First-principles data

## (Be, Zr)-codoped w-GaN with Be on 25% and Zr on 25% of cation sites, unstressed, disorder represented by a single Ga$_{24}$Be$_{12}$Zr$_{12}$N$_{48}$ quasirandom cell
r2SCAN+rVV10 results
remark: not checked against measurements
open-circuit longitudinal sound velocity along the c axis: 7.16 km s⁻¹

## Cd-doped wurtzite ZnO with Cd on 8.33% of cation sites, (0001) film, in-plane biaxial strain -3%, a single quasi-random Zn$_{44}$Cd$_{4}$O$_{48}$ configuration
DFT-PBEsol results
remark: not checked against measurements; the gap is narrow, which makes responses unsure
open-circuit longitudinal sound velocity along the c axis: 6.74 km s⁻¹

## (Ca, Ge)-codoped w-GaN with Ca on 4.17% and Ge on 4.17% of cation sites, unstressed, disorder represented by a single Ga$_{44}$Ca$_{2}$Ge$_{2}$N$_{48}$ quasirandom cell
DFT-PBEsol results
remark: not checked against measurements
open-circuit longitudinal sound velocity along the c axis: 7.76 km s⁻¹